Simulation summary

WMo5N3 (space group P3m1) (+2% biaxial strain in the (0001) plane) was studied in r2SCAN+SOC, where its N(E) within ~0.2 eV of EF equals 0.576 states/eV per atom, its E_strain equals 16.32 meV atom⁻¹ and its mean in-plane normal stress in the tension-positive convention equals 10.29 GPa.